DFT results

Sn<sub>3</sub>Ni<sub>2</sub>La<sub>2</sub> [Cmcm] | DFT (r2SCAN) | number of 5d electrons per lanthanum atom in filled states: 2.3 | DOS-weighted average of E − E<sub>F</sub> over occupied La 5d states: -2.20 eV | number of 4f electrons per lanthanum atom in filled states: 0.2 | DOS-weighted average of E − E<sub>F</sub> over occupied La 4f states: -1.45 eV | number of 3d electrons per nickel atom in filled states: 8.9 | DOS-weighted average of E − E<sub>F</sub> over occupied Ni 3d states: -1.47 eV
C16H13IOSe [P-1] | r2SCAN+rVV10 | number of 4p electrons per selenium atom in filled states: 3.9 | barycentre of the filled part of the Se 4p band referenced to the valence band edge E<sub>v</sub>: -2.61 eV | number of 5p electrons per iodine atom in filled states: 4.9 | barycentre of the filled part of the I 5p band referenced to the valence band edge E<sub>v</sub>: -2.22 eV
NaTi5Se8 [C2/m] | DFT (r2SCAN) | number of 3d electrons per titanium atom in filled states: 2.8 | DOS-weighted average of E − E<sub>F</sub> over occupied Ti 3d states: -2.65 eV | number of 4p electrons per selenium atom in filled states: 4.6 | DOS-weighted average of E − E<sub>F</sub> over occupied Se 4p states: -3.76 eV
Ba4NiOs2O12 [R-3m] | r2SCAN+U | number of 2p electrons per oxygen atom in filled states: 5.0 | DOS-weighted average of E − E<sub>F</sub> over occupied O 2p states: -3.70 eV
ScBaTlF<sub>6</sub> [P312] | DFT (r2SCAN) | number of 3d electrons per scandium atom in filled states: 1.0 | barycentre of the filled part of the Sc 3d band referenced to the valence band edge E<sub>v</sub>: -3.30 eV | number of 2p electrons per fluorine atom in filled states: 5.7 | barycentre of the filled part of the F 2p band referenced to the valence band edge E<sub>v</sub>: -2.60 eV
Zn9In3Ga2 [Immm] | DFT (r2SCAN) | number of 3d electrons per zinc atom in filled states: 10 | DOS-weighted average of E − E<sub>F</sub> over occupied Zn 3d states: -7.73 eV | number of 5s electrons per indium atom in filled states: 1.6 | DOS-weighted average of E − E<sub>F</sub> over occupied In 5s states: -4.92 eV | number of 5p electrons per indium atom in filled states: 2.5 | DOS-weighted average of E − E<sub>F</sub> over occupied In 5p states: -3.87 eV
potassium selenocyanate [P2<sub>1</sub>/c] | r2SCAN+rVV10 | number of 4p electrons per selenium atom in filled states: 4.4 | barycentre of the filled part of the Se 4p band referenced to the valence band edge E<sub>v</sub>: -1.47 eV
MnLuSi [Pnma] | DFT (r2SCAN) | number of 3p electrons per silicon atom in filled states: 3.3 | DOS-weighted average of E − E<sub>F</sub> over occupied Si 3p states: -2.89 eV
neptunite (Ti<sub>2</sub>Fe<sub>2</sub>LiNa<sub>2</sub>KSi<sub>8</sub>O<sub>24</sub>) | r2SCAN+U | number of 3p electrons per silicon atom in filled states: 0.9 | barycentre of the filled part of the Si 3p band referenced to the valence band edge E<sub>v</sub>: -6.95 eV | number of 2p electrons per oxygen atom in filled states: 5.1 | barycentre of the filled part of the O 2p band referenced to the valence band edge E<sub>v</sub>: -5.00 eV
hilgardite-type Sr<sub>2</sub>B<sub>5</sub>O<sub>9</sub>Cl | DFT (r2SCAN) | number of 2p electrons per boron atom in filled states: 1.1 | barycentre of the filled part of the B 2p band referenced to the valence band edge E<sub>v</sub>: -5.02 eV | number of 2p electrons per oxygen atom in filled states: 5.0 | barycentre of the filled part of the O 2p band referenced to the valence band edge E<sub>v</sub>: -2.84 eV | number of 3p electrons per chlorine atom in filled states: 5.8 | barycentre of the filled part of the Cl 3p band referenced to the valence band edge E<sub>v</sub>: -1.44 eV
HfMn2 [R-3m] | DFT (r2SCAN) | number of 5d electrons per hafnium atom in filled states: 3.2 | DOS-weighted average of E − E<sub>F</sub> over occupied Hf 5d states: -1.97 eV | number of 3d electrons per manganese atom in filled states: 5.7 | DOS-weighted average of E − E<sub>F</sub> over occupied Mn 3d states: -2.53 eV
Sc8Ni2In [C2/m] | DFT (r2SCAN) | number of 3d electrons per scandium atom in filled states: 1.9 | DOS-weighted average of E − E<sub>F</sub> over occupied Sc 3d states: -1.32 eV | number of 3d electrons per nickel atom in filled states: 8.8 | DOS-weighted average of E − E<sub>F</sub> over occupied Ni 3d states: -2.41 eV | number of 5s electrons per indium atom in filled states: 1.3 | DOS-weighted average of E − E<sub>F</sub> over occupied In 5s states: -5.70 eV
sodium silanide [Pnma] | DFT (r2SCAN) | number of 3p electrons per silicon atom in filled states: 2.9 | barycentre of the filled part of the Si 3p band referenced to the valence band edge E<sub>v</sub>: -3.19 eV | number of 1s electrons per hydrogen atom in filled states: 1.2 | barycentre of the filled part of the H 1s band referenced to the valence band edge E<sub>v</sub>: -5.21 eV
Au<sub>2</sub>LaCaSb<sub>2</sub> [P6<sub>3</sub>/mmc] | r2SCAN+rVV10 | number of 5d electrons per lanthanum atom in filled states: 2.2 | DOS-weighted average of E − E<sub>F</sub> over occupied La 5d states: -2.68 eV | number of 4f electrons per lanthanum atom in filled states: 0.2 | DOS-weighted average of E − E<sub>F</sub> over occupied La 4f states: -2.38 eV | number of 5d electrons per gold atom in filled states: 9.6 | DOS-weighted average of E − E<sub>F</sub> over occupied Au 5d states: -4.96 eV
C<sub>7</sub>H<sub>8</sub>N<sub>2</sub>O<sub>3</sub>S [P-1] | r2SCAN+rVV10 | number of 2p electrons per nitrogen atom in filled states: 3.9 | barycentre of the filled part of the N 2p band referenced to the valence band edge E<sub>v</sub>: -4.83 eV | number of 3p electrons per sulfur atom in filled states: 3.8 | barycentre of the filled part of the S 3p band referenced to the valence band edge E<sub>v</sub>: -3.11 eV
Fe<sub>2</sub>AgS<sub>3</sub> [P2<sub>1</sub>/c] | DFT (r2SCAN) | number of 4d electrons per silver atom in filled states: 9.8 | barycentre of the filled part of the Ag 4d band referenced to the valence band edge E<sub>v</sub>: -3.36 eV | number of 3d electrons per iron atom in filled states: 6.3 | barycentre of the filled part of the Fe 3d band referenced to the valence band edge E<sub>v</sub>: -3.32 eV | number of 3p electrons per sulfur atom in filled states: 4.9 | barycentre of the filled part of the S 3p band referenced to the valence band edge E<sub>v</sub>: -3.41 eV